Compound	Symmetry	Case	Method	Result
Sr2CuGa	Amm2	spin-orbit: if heavy	r²SCAN	ω_log (r2SCAN, with any SOC correction) 8.9 meV; defect-free London length λ_L calculated with r2SCAN, including the spin-orbit correction if any 68 nm; intrinsic coherence length ξ_0 (r²SCAN, SOC-corrected where applicable) 1083 nm; λ × mean-squared phonon energy from r2SCAN (SOC correction included, if any) 57 meV²; thermodynamic critical field H_c at 0 K 3 mT
Mg2Al3CrS8	R-3m	-	r²SCAN	enthalpy of formation -1.35 eV atom⁻¹
Ca2ZnGe2O7	P-421m	-	HSE	total magnetic moment per atom 0.00 μB/atom
3R-CaGe2	-	-	rev-vdW-DF2	mass density 4.30 g/cm^3; E_compound − E_competing phases -43 meV per atom; DOS at the Fermi level 0.17 per eV per atom
Cu2SnSeS2	Cc, no. 9	-	r2SCANh	total magnetic moment per atom 0.00 μB/atom
Sr2MnHfO6 (strontium manganese hafnium oxide)	I4/m, no. 87	element: Mn	PBEsol+U+V (U and V by linear response)	maximum atomic moment m_max within PBEsol+U+V 2.67 μ_B
Zr2PtSi2 (zirconium platinum silicide)	Immm, no. 71	-	Ziman's formula (on r2SCAN's electron-phonon coupling, with PBEsol's spin-orbit correction)	phonon-limited (1/ρ)(dρ/dT) at T = 300 K 0.384 % per K
Sb8Te3	R-3m, no. 166	-	r2SCAN with spin-orbit coupling	E_inv (r2SCAN, negative for inverted bands) -1.02 eV